Simulation summary

4H-SiC, P<sub>Si</sub>–Mg<sub>Si</sub>, 4H polytype, charge -1, C1 symmetry, local vibrational mode: the highest of 2, mostly of atoms other than the defect's P | DFT-r2SCAN (remark: may lie within the host's longitudinal optical band) | share of the mode's kinetic energy (on a C 1.74 Å from the defect's P): 0.34 | share of the mode's kinetic energy (on a nearby C, the higher in share of 2 such): 0.15 | share of the mode's kinetic energy (on a nearby C, the lower in share of 2 such): 0.07 | share of the mode's kinetic energy (on the defect's P): 0.06